Simulation summary

a shorted capacitor of wurtzite Zn0.67Mg0.33O (0001) between Ti(0001) electrodes (8 cation planes thick, ordered alloy with zigzag chains of the rarer cation, hcp Ti strained to fit the film, single domain, at the interface that the polarization points away from) was studied in r2SCAN+rVV10 (remark: not checked against measurements; an electrode reconstructed; an interface reacted), where its areal density of Mg(film)–Ti(electrode) contacts equals 11.0 per nm², its d_min(Mg_film–Ti_electrode) equals 3.03 Å and its average Mg(film)–Ti(electrode) contact distance equals 3.18 Å.